First-principles data

crystal	symmetry	case	method	result	measured
Cu6MnWSe8	P-4m2	-	hybrid DFT (HSE06)	theoretical Eg (one spin channel) 1.63 eV	-
BaAg10In2	Fmmm	-	DFT (r2SCAN)	In quadrupolar coupling constant CQ (absolute value) 70.8 MHz; highest ν_NQR(In) 11.2 MHz	-
Tl2Se2O5	P1	-	DFT (r2SCAN)	first-neighbor distance r(Se–O) 1.66 Å; first-neighbor distance r(Tl–O) 2.53 Å	-
K2Zn(SeO3)2	R-3m	-	DFT (r2SCAN)	theoretical band gap Eg 4.9 eV	-
YAgF4	Cmmm	-	hybrid DFT (HSE06)	theoretical band gap Eg 4.3 eV	-
Ta3Mo(PO4)6	R3	-	r²SCAN+U	valence band edge splitting ΔEv between spin channels 1.86 eV; CBM offset between the two spin channels 0.01 eV	-
ScNiAl3	P2_1/m	-	DFT (r2SCAN)	imaginary part of the dielectric constant due to interband transitions at 3 eV 17; imaginary part of the dielectric constant due to interband transitions at 5 eV 9.6	-
CaYIr4Ge4	P4/mmm	-	DFT (r2SCAN)	CIELAB lightness L* 72; CIELAB a* 2; CIE 1976 b* coordinate 5; CIE 1976 a,b chroma 5	-
HfPdSn	P63mc	-	DFT (r2SCAN)	unscreened Drude ħω_p 2.00 eV; minimum unscreened plasma energy over polarizations 1.50 eV; ħω of the lowest plasmon 13.56 eV; solar energy absorption of an opaque layer 51 %; light transmittance τv of a 10 nm layer 21 %; width of the photon-energy range with hyperbolic dispersion 0.00 eV	-
Pb13O10Br6	C2/c	-	DFT (r2SCAN)	Bader volume averaged over Pb sites 26.6 Å^3; Bader volume averaged over O sites 14.6 Å^3; Bader volume averaged over Br sites 37.6 Å^3	-
Rb2AgNbSe4	Fddd	-	r²SCAN+rVV10	a-axis electron effective mass 1.9 m₀; electron effective mass along b 2.5 m₀; electron effective mass along [001] 8.6 m₀	-
V3SeBr7	Cm	-	r²SCAN+U+rVV10	in-plane hole effective mass 6.9 m₀; valence-band density-of-states effective mass 3.6 m₀; Nv at room temperature 1.7e+20 per cm³; spacing between the uppermost valence band and the next one of like spin 0.03 eV; separation of the valence-band edges of the two spin channels 0.48 eV	-
LiMgAlH6	P321	-	DFT (r2SCAN)	dE_g/dP 80.5 meV/GPa; theoretical hydrostatic deformation potential of the gap (dE_g/dlnV) -3.82 eV; theoretical derivative of the smallest direct gap with respect to ln V -3.78 eV; bulk modulus under hydrostatic loading 47.5 GPa	-
Y3CuSiSe7	P6_3	-	DFT (r2SCAN)	shear modulus 29.1 GPa; Young's modulus E 75.1 GPa; ν 0.29; crystallographic density Dx 5.45 g/cm^3; bulk modulus under hydrostatic loading 58.2 GPa; universal anisotropy factor AU 0.63	density 5.565 g/cm³ (hexagonal, calculated from X-ray cell)
C7H3AgN2O2S	P21/c	-	r²SCAN+rVV10	effective hole mass 18° away from the [10−1] direction 1.3 m₀; b-axis hole effective mass 3.2 m₀; effective hole mass 6° away from the [101] direction 47 m₀	-
Pd8Sn2Sb	Immm	121Sb Mössbauer spectrum	DFT (r2SCAN)	Sb IS vs. InSb 1.56 mm/s; Mössbauer quadrupole coupling of antimony -2.17 mm/s; EFG Vzz (Sb) 4.95 ×10²¹ V/m²; electric field gradient asymmetry η at the antimony nucleus 0.77	-